Calculated properties

CoZn4O5 (Immm) by LAK (remark: doubtful) → density of states within about 0.4 eV of the Fermi level 0.213 states/eV per atom, spin polarisation near the Fermi level -99.30 %
α-Co$_2$Si by PBE → density of states within about 0.4 eV of the Fermi level 0.972 states/eV per atom, spin polarisation near the Fermi level -7.84 %, largest spin moment on one atom 0.421 μB
NbW$_2$MoSe$_8$ (#25), neutral missing Se atom (VSe) (site 1 of 4), calculated in a cell of 24 atoms by PBE+D3(BJ) (remark: doubtful) → density of states within about 0.4 eV of the Fermi level 0.331 states/eV per atom
SnSi$_2$Ge$_3$ (#156), neutral missing Sn atom (VSn), calculated in a cell of 24 atoms by r2SCAN → density of states within about 0.4 eV of the Fermi level 0.236 states/eV per atom
TaMoN$_2$ (#164) by r2SCAN → density of states within about 0.4 eV of the Fermi level 0.412 states/eV per atom
Si$_5$C (#119), B incorporated on the C sublattice (BC), 1 of 5 replaced by r2SCAN (remark: doubtful) → density of states within about 0.4 eV of the Fermi level 0.131 states/eV per atom
TaWMo$_2$S$_8$ (#25) by r2SCAN+rVV10 → density of states within about 0.4 eV of the Fermi level 0.253 states/eV per atom
AgPb (#221), neutral C in an interstitial position (C$_{i}$), calculated in a cell of 32 atoms by LAK → density of states within about 0.4 eV of the Fermi level 0.387 states/eV per atom
breithauptite (SbNi) (P63/mmc) by PBEsol → density of states within about 0.4 eV of the Fermi level 0.524 states/eV per atom
Ti$_3$NbCN$_3$ (#160), Bi incorporated on the Ti sublattice (BiTi) (site 1 of 3), 1 of 12 replaced by r2SCAN → density of states within about 0.4 eV of the Fermi level 0.379 states/eV per atom
Hf$_2$CN (#12) by r2SCAN (remark: doubtful: the average over energy may be far from the value at the Fermi level itself, and can even change the other way) → density of states within about 0.4 eV of the Fermi level 0.244 states/eV per atom
NbC (#71) by PBEsol → density of states within about 0.4 eV of the Fermi level 0.358 states/eV per atom, Drude plasma energy (mean over directions) 7.566 eV, resistivity times mean free path, ρλ (mean over directions) 7.115 10⁻¹⁶ Ω m²
HfZr$_3$Au$_6$In$_6$ (#121) by r2SCAN → density of states within about 0.4 eV of the Fermi level 0.590 states/eV per atom
HfZr$_2$N$_3$ (#11) by r2SCAN → density of states within about 0.4 eV of the Fermi level 0.303 states/eV per atom
marcasite FeTe2 (Pnnm), Co substituting for Fe, 25% Co by r2SCAN → density of states within about 0.4 eV of the Fermi level 0.543 states/eV per atom
A15 Mo$_3$Si, Ge incorporated on the Si sublattice (GeSi), 1 of 8 replaced by PBEsol → density of states within about 0.4 eV of the Fermi level 0.487 states/eV per atom